Calculated properties

compound; symmetry; system; theory; remark; result
Sb2SeTe2; Pm, no. 6; (010) slab, 10.5 Å slab; DFT (PBE); -; "average distance from each atom to its closest neighbor 2.800 Å; separation of the film's two opposite outermost atomic planes 8.709 Å; shortest nearest-neighbor distance 2.591 Å"
ordered Ge0.5Si0.5C; R3m, no. 160; (11-20) slab, 9.5 Å slab; DFT (PBE); -; "average distance from each atom to its closest neighbor 1.722 Å; separation of the film's two opposite outermost atomic planes 8.434 Å; shortest nearest-neighbor distance 1.342 Å"
orthorhombic palladium diselenide; -; (100) slab, 15.8 Å slab; DFT (PBE); -; "average distance from each atom to its closest neighbor 2.484 Å; separation of the film's two opposite outermost atomic planes 14.13 Å; shortest nearest-neighbor distance 2.407 Å"
MgAl2; P-3m1, no. 164; (11-20) slab, 7.4 Å slab; DFT-LDA; -; "average distance from each atom to its closest neighbor 2.786 Å; separation of the film's two opposite outermost atomic planes 6.117 Å; shortest nearest-neighbor distance 2.725 Å"
lithium tantalate; Cmcm, no. 63; (010) slab, 7.5 Å slab; DFT (PBEsol); -; "average distance from each atom to its closest neighbor 1.853 Å; separation of the film's two opposite outermost atomic planes 6.015 Å; shortest nearest-neighbor distance 1.778 Å"
NbSnS2Se2; Cm, no. 8; free-standing 2D crystal, 1-layer; PBE+D3(BJ); -; "average distance from each atom to its closest neighbor 2.528 Å; distance between the outermost atomic planes 3.087 Å; a-axis length 3.585 Å; unit-cell edge length b 6.593 Å"
fcc Fe; Fm-3m; (110) surface, 9.9 Å film; DFT (PBE); -; "average distance from each atom to its closest neighbor 2.459 Å; separation of the film's two opposite outermost atomic planes 9.187 Å; shortest nearest-neighbor distance 2.457 Å"
TaW; Cmmm; (010) surface, 13.9 Å film; DFT (PBE); -; "average distance from each atom to its closest neighbor 2.762 Å; separation of the film's two opposite outermost atomic planes 11.57 Å; shortest nearest-neighbor distance 2.699 Å"
ordered Mg0.5Cd0.5Se; P63mc, no. 186; (10-10) slab, 7.5 Å slab; DFT (PBE); -; "average distance from each atom to its closest neighbor 2.543 Å; separation of the film's two opposite outermost atomic planes 7.029 Å; shortest nearest-neighbor distance 2.462 Å"
Ga3PAsSb; P3m1; (11-20) surface, 8.1 Å film; DFT (PBEsol); -; "average distance from each atom to its closest neighbor 2.424 Å; separation of the film's two opposite outermost atomic planes 7.216 Å; shortest nearest-neighbor distance 2.320 Å"
FeCoPt2; Pmmm, no. 47; (110) slab, 6.5 Å slab; DFT (PBEsol); -; "average distance from each atom to its closest neighbor 2.580 Å; separation of the film's two opposite outermost atomic planes 4.268 Å; shortest nearest-neighbor distance 2.566 Å"
B2 ruthenium aluminide; -; (110) slab, 4.2 Å slab; DFT (PBE); -; "average distance from each atom to its closest neighbor 2.578 Å; separation of the film's two opposite outermost atomic planes 2.112 Å; shortest nearest-neighbor distance 2.578 Å"
MgAgN; Pnma, no. 62; (010) slab, 7.1 Å slab; DFT (PBEsol); -; "average distance from each atom to its closest neighbor 2.174 Å; separation of the film's two opposite outermost atomic planes 5.432 Å; shortest nearest-neighbor distance 2.120 Å"
Ta2Co; I4/mcm; (101) surface, 5.8 Å film; DFT (PBE); -; "average distance from each atom to its closest neighbor 2.521 Å; separation of the film's two opposite outermost atomic planes 4.209 Å; shortest nearest-neighbor distance 2.458 Å"
4H-Cu; P63/mmc; (10-10) surface, 4.5 Å film; DFT (PBE); -; "average distance from each atom to its closest neighbor 2.509 Å; separation of the film's two opposite outermost atomic planes 3.220 Å; shortest nearest-neighbor distance 2.502 Å"
CaCo2Ge2; I4/mmm, no. 139; (101) slab, 11.1 Å slab; DFT (PBE); -; "average distance from each atom to its closest neighbor 2.407 Å; separation of the film's two opposite outermost atomic planes 10.47 Å; shortest nearest-neighbor distance 2.192 Å"
PtCuAl4; P4/mmm; (101) surface, 13.4 Å film; DFT (PBEsol); -; "average distance from each atom to its closest neighbor 2.484 Å; separation of the film's two opposite outermost atomic planes 11.35 Å; shortest nearest-neighbor distance 2.445 Å"
arsenic nitride; Cmc21, no. 36; free-standing 2D crystal, 3-layer slab; rev-vdW-DF2; -; "average distance from each atom to its closest neighbor 1.911 Å; distance between the outermost atomic planes 12.39 Å; mean layer spacing 5.106 Å"
orthorhombic arsenic; -; free-standing 2D crystal, 2-layer slab; PBE+D3(BJ); -; "average distance from each atom to its closest neighbor 2.477 Å; distance between the outermost atomic planes 7.816 Å; mean layer spacing 5.395 Å"
LiMnAs; P4/nmm; (100) surface, 3.8 Å film; DFT (PBEsol); not the ground state; "average distance from each atom to its closest neighbor 2.397 Å; separation of the film's two opposite outermost atomic planes 2.300 Å; shortest nearest-neighbor distance 2.317 Å"
BaNCSCl; P21/m, no. 11; (010) slab, 4.6 Å slab; r2SCAN meta-GGA; -; "average distance from each atom to its closest neighbor 1.948 Å; separation of the film's two opposite outermost atomic planes 3.981 Å; shortest nearest-neighbor distance 1.177 Å"
ZrTi5N6; C2/m, no. 12; (100) slab, 6.4 Å slab; DFT (PBEsol); -; "average distance from each atom to its closest neighbor 2.080 Å; separation of the film's two opposite outermost atomic planes 4.519 Å; shortest nearest-neighbor distance 2.017 Å"
MnNiAl2; P4/mmm, no. 123; (110) slab, 5.9 Å slab; DFT (PBE); -; "average distance from each atom to its closest neighbor 2.486 Å; separation of the film's two opposite outermost atomic planes 4.174 Å; shortest nearest-neighbor distance 2.422 Å"
silicon carbide; Cm, no. 8; (010) slab, 5.8 Å slab; DFT (PBEsol); -; "average distance from each atom to its closest neighbor 1.652 Å; separation of the film's two opposite outermost atomic planes 6.532 Å; shortest nearest-neighbor distance 1.388 Å"
PdSeS; P212121, no. 19; (100) slab, 8.4 Å slab; DFT (PBEsol); -; "average distance from each atom to its closest neighbor 2.264 Å; separation of the film's two opposite outermost atomic planes 6.774 Å; shortest nearest-neighbor distance 2.209 Å"
Pt2Ni3; C2/m, no. 12; (001) slab, 4.1 Å slab; DFT (PBEsol); -; "average distance from each atom to its closest neighbor 2.473 Å; separation of the film's two opposite outermost atomic planes 2.895 Å; shortest nearest-neighbor distance 2.473 Å"
tungsten mononitride; P63mc, no. 186; (10-10) slab, 7.5 Å slab; DFT-LDA; doubtful; "average distance from each atom to its closest neighbor 1.947 Å; shortest nearest-neighbor distance 1.892 Å"
B1 titanium carbide; -; (110) slab, 4.6 Å slab; DFT (PBEsol); -; "average distance from each atom to its closest neighbor 2.113 Å; separation of the film's two opposite outermost atomic planes 3.047 Å; shortest nearest-neighbor distance 2.076 Å"
CoAgAs4; P21/c, no. 14; (010) slab, 12.0 Å slab; DFT (PBE); -; "average distance from each atom to its closest neighbor 2.353 Å; separation of the film's two opposite outermost atomic planes 10.45 Å; shortest nearest-neighbor distance 2.279 Å"
Zn2SO; P4/mmm, no. 123; (110) slab, 7.1 Å slab; DFT (PBEsol); -; "average distance from each atom to its closest neighbor 2.180 Å; separation of the film's two opposite outermost atomic planes 5.457 Å; shortest nearest-neighbor distance 2.000 Å"
ZrPtS2Se2; Pm, no. 6; free-standing 2D crystal, 2-layer slab; rev-vdW-DF2; -; "average distance from each atom to its closest neighbor 2.479 Å; distance between the outermost atomic planes 9.209 Å; mean layer spacing 5.922 Å"
PtAu; R-3m; (10-10) surface, 4.9 Å film; DFT (PBEsol); -; "average distance from each atom to its closest neighbor 2.659 Å; separation of the film's two opposite outermost atomic planes 3.228 Å; shortest nearest-neighbor distance 2.624 Å"